{"compound": "In₃Cu₅O₄", "space_group": "C2", "system": "+2.25% isotropic strain within the (100) plane", "method": "GGA-PBE", "maximum first-shell Cu–neighbour separation r_max [angstrom]": 1.863, "ε⊥ (normal to the (100) plane) [%]": -3.081}
{"compound": "Ti₃WIrCu₅", "space_group": "Amm2", "system": "8 GPa", "method": "r²SCAN", "maximum first-shell Cu–neighbour separation r_max [angstrom]": 3.058, "volume change [%]": -3.872}
{"compound": "CoCu3", "space_group": "Cmmm", "system": "+1% uniaxial strain along [100]", "method": "GGA-PBEsol", "maximum first-shell Cu–neighbour separation r_max [angstrom]": 2.552, "average strain perpendicular to the loading direction [%]": -0.315}
{"compound": "AuCuAl₄", "space_group": "Cccm", "system": "-1.2% [100] uniaxial strain", "method": "GGA-PBEsol", "maximum first-shell Cu–neighbour separation r_max [angstrom]": 2.655, "average strain perpendicular to the loading direction [%]": 0.322}
{"compound": "Ba₂LaCu₃O₇ (La-123)", "space_group": "Pmmm", "method": "GGA-PBE", "maximum first-shell Cu–neighbour separation r_max [angstrom]": 2.227}
{"compound": "AgCuPdSn", "space_group": "Pm", "system": "+1.2% isotropic strain within the (100) plane", "method": "r²SCAN", "maximum first-shell Cu–neighbour separation r_max [angstrom]": 3.059, "ε⊥ (normal to the (100) plane) [%]": -1.554}
{"compound": "Ni₂Ag₃Cu₂Ga", "space_group": "Pmmm", "system": "12 GPa", "method": "GGA-PBE", "maximum first-shell Cu–neighbour separation r_max [angstrom]": 2.714, "volume change [%]": -7.589}
{"compound": "Cu₂Ag₅In₃", "space_group": "Pm", "system": "1.5 GPa", "method": "GGA-PBE", "maximum first-shell Cu–neighbour separation r_max [angstrom]": 3.087, "volume change [%]": -2.218}
{"compound": "CuInCl4", "space_group": "P2/m", "system": "at 8 GPa", "method": "PBE+D3(BJ)", "maximum first-shell Cu–neighbour separation r_max [angstrom]": 2.450, "volume change [%]": -17.52}
{"compound": "RuCo₂Cu", "space_group": "Cm", "system": "+3% (100) biaxial strain, out-of-plane dimension fixed", "method": "GGA-PBE", "remark": "doubtful", "maximum first-shell Cu–neighbour separation r_max [angstrom]": 2.688}
{"compound": "Ti₄NiCu₃Al₄", "space_group": "Pm", "system": "-1.5% isotropic strain within the (001) plane", "method": "GGA-PBE", "maximum first-shell Cu–neighbour separation r_max [angstrom]": 2.926, "ε⊥ (normal to the (001) plane) [%]": 0.969}
{"compound": "AgCuAs₂S₂", "space_group": "Pmc2₁", "system": "+1.6% [100] uniaxial strain", "method": "GGA-PBEsol", "maximum first-shell Cu–neighbour separation r_max [angstrom]": 2.412, "average strain perpendicular to the loading direction [%]": -0.555}
{"compound": "CuHgSBr", "space_group": "Pmma", "system": "+2% isotropic strain within the (100) plane", "method": "GGA-PBE", "maximum first-shell Cu–neighbour separation r_max [angstrom]": 2.799, "ε⊥ (normal to the (100) plane) [%]": -2.659}
{"compound": "Ti₂AgCu₃Al₂", "space_group": "Pm", "system": "-4.5% isotropic strain within the (010) plane", "method": "GGA-PBE", "maximum first-shell Cu–neighbour separation r_max [angstrom]": 2.930, "ε⊥ (normal to the (010) plane) [%]": 3.160}
{"compound": "RhCu₃", "space_group": "Cmme", "method": "GGA-PBEsol", "maximum first-shell Cu–neighbour separation r_max [angstrom]": 3.097}
{"compound": "Cu₃Sn", "space_group": "Pmmn", "system": "-0.8% isotropic strain within the (001) plane", "method": "GGA-PBE", "maximum first-shell Cu–neighbour separation r_max [angstrom]": 3.066, "ε⊥ (normal to the (001) plane) [%]": 1.159}
{"compound": "IrCu₂Al₃", "space_group": "Fmm2", "system": "1.5 GPa", "method": "r²SCAN", "maximum first-shell Cu–neighbour separation r_max [angstrom]": 2.730, "volume change [%]": -0.945}
{"compound": "Ag₂CuSn", "space_group": "P2₁/m", "system": "+0.5% [001] uniaxial strain", "method": "GGA-PBEsol", "maximum first-shell Cu–neighbour separation r_max [angstrom]": 3.041, "average strain perpendicular to the loading direction [%]": -0.205}
{"compound": "NaLiCu₂Se₂", "space_group": "Immm", "system": "-2% isotropic strain within the (001) plane", "method": "GGA-PBEsol", "maximum first-shell Cu–neighbour separation r_max [angstrom]": 2.257, "ε⊥ (normal to the (001) plane) [%]": 1.938}
{"compound": "příbramite (CuSbSe2)", "space_group": "Pnma", "system": "-2% biaxial strain in the (010) plane", "method": "GGA-PBE", "maximum first-shell Cu–neighbour separation r_max [angstrom]": 2.433, "ε⊥ (normal to the (010) plane) [%]": 1.459}
{"compound": "Sr₂CuO₃ (distrontium cuprate)", "space_group": "Immm", "system": "-1.6% isotropic strain within the (001) plane", "method": "GGA-PBE", "maximum first-shell Cu–neighbour separation r_max [angstrom]": 1.985, "ε⊥ (normal to the (001) plane) [%]": 1.083}
{"compound": "Cu₂NiSn", "space_group": "Amm2", "system": "-1% isotropic strain within the (001) plane", "method": "GGA-PBEsol", "maximum first-shell Cu–neighbour separation r_max [angstrom]": 2.871, "ε⊥ (normal to the (001) plane) [%]": 1.169}
{"compound": "Cu₆ZnBi", "space_group": "Pmm2", "system": "-2% isotropic strain within the (010) plane", "method": "r²SCAN", "maximum first-shell Cu–neighbour separation r_max [angstrom]": 3.427, "ε⊥ (normal to the (010) plane) [%]": 4.279}
{"compound": "CuPd₅P₂As₂", "space_group": "Fmm2", "system": "-2.4% isotropic strain within the (010) plane", "method": "GGA-PBEsol", "maximum first-shell Cu–neighbour separation r_max [angstrom]": 2.847, "ε⊥ (normal to the (010) plane) [%]": 2.782}